First-principles data

At the optB88-vdW//rev-vdW-DF2 level, the reaction of adsorbed RhCl(PF3)2 with adsorbed B to give adsorbed Rh(PF3)2 and adsorbed BCl on Rh(211) pre-covered with 11.2 B atoms per nm² (1.78 nm² cell) (remark: the same calculation in rev-vdW-DF2 missed its lab check on clean surfaces' barriers; the surface itself rearranges; a bond is so stretched that an adsorbate may be little more than its pieces; it may split as it lands) shows a reaction barrier referenced to the separately adsorbed reactants of 0.66 eV.